With DFT-r2SCAN, we obtain for rock-salt zirconium nitride (uniaxial [001] strain of +1.2%) a computed bandgap of 0.00 eV. As measured, unstrained ZrN (NaCl type, Fm-3m) has a band gap of 0 eV (a metal, no gap).
With r²SCAN+D3(BJ), we obtain for rhombohedral In3ScO6 (No. 148) (at the lattice parameters of Y3ScO6) a computed bandgap of 1.98 eV.
With BEEF-vdW, we obtain for cubic platinum diantimonide (No. 225) a computed bandgap of 0.00 eV. As measured, PtSb2 (Pa-3) has a band gap of 0.1 eV (indirect, approximate, optical absorption).
Calculations on AlTlBi2 (I-42d) with DFT-PBEsol yield a computed bandgap of 0.00 eV.
With DFT-PBEsol, we obtain for SrSnS2 (Cm) (on the lattice of SrSnSe2) a computed bandgap of 0.74 eV.
Calculations on tetragonal Ga3PAs2 (No. 119) (+2.4% isotropic strain within the (001) plane) with DFT-PBEsol yield a computed bandgap of 0.50 eV.
With evGW@r²SCAN, we obtain for Mg2GeSiP4 (I-4) a computed bandgap of 2.37 eV.
Calculations on indium vanadate-V (+1.5% isotropic strain within the (100) plane) with HSE12s yield a computed bandgap of 3.22 eV.
With HSEsol, we obtain for orthorhombic Rb2Cu2HfS4 (No. 21) (uniaxial [001] strain of +3%) (remark: doubtful: the k-points may have missed a band edge, or a crossing of bands) a computed bandgap of 3.20 eV.
With DD-RSH-CAM+SOC, we obtain for monoclinic AsS2 (No. 4) a computed bandgap of 2.29 eV.
With DFT-HSE06, we obtain for orthorhombic WMo2Mn (No. 44) a computed bandgap of 0.00 eV.
With HSEsol+SOC, we obtain for LaY4Ag (P4/mmm) a computed bandgap of 0.00 eV.
With evGW@r²SCAN, we obtain for AgLi2LaP2 (P-3m1) (on the lattice of NaLi2LaP2) a computed bandgap of 0.84 eV.
Calculations on monoclinic Al8P5Sb3 (No. 6) (+1.5% isotropic strain within the (010) plane) with r²SCAN+D4+SOC yield a computed bandgap of 0.65 eV.
With DFT-HSE06, we obtain for orthorhombic CsAlSe2 (No. 40) a computed bandgap of 3.55 eV.
Calculations on monoclinic Sc4TiVNi6 (No. 12) (5 GPa) with r²SCAN+rVV10 yield a computed bandgap of 0.00 eV.